First-principles data

DFT-r2SCAN predicts that Sc2FeGa4Sn2 [I4/mmm] ((001)-plane biaxial strain: -0.75%) has a strain along the (001) plane normal of 0.466 %. SCAN predicts that ordered Ta0.5Nb0.5C [P2/m] (P4/mmm configuration) (remark: doubtful: it includes the strain energy of another functional's geometry) has an energy difference ΔE with respect to the P2/m ordered configuration of 5.776 meV per atom. MACE-MPA-0 (machine-learned potential) predicts that MoMn3S4 [P-43m] (remark: without LO-TO splitting) has a highest Γ-point phonon frequency of 333 cm^-1. DFT-PBEsol predicts that MgPb3S3Se [Pmmm] has an atomic volume of 25 A^3/atom.